DFT results

amorphous Ga-Zn oxide (Ga:Zn = 1:1), Ga atom (bonded to 4 O; 2.98 Å from the defect) at an O vacancy (charge +2; the missing O was bonded to 2 Ga and 1 Zn; nearest metals Zn at 1.8 Å, Ga at 2.0 Å, Ga at 2.4 Å, Ga at 3.0 Å and Zn at 3.2 Å) by r2SCAN (remark: not checked against measurements; a learned potential made the glass; without the cell's charged background, about 0.2 eV higher per unit of positive charge; with the core hole its sign may differ) → initial-state Ga 1s binding-energy shift (relative to its element's mean in the defect-free film) 0.43 eV, initial-state Ga 1s binding-energy shift (relative to the same atom without the defect) 0.18 eV
amorphous In-Ga oxide (In:Ga = 1:5), Ga atom (neighbours O at 1.82, 1.83, 1.85 and 1.87 Å; nearest metal Ga at 3.03 Å), defect-free, quenched sample 4 by r2SCAN (remark: not checked against measurements; a learned potential made the glass) → initial-state Ga 1s binding-energy shift (relative to its element's mean in the defect-free film) -0.02 eV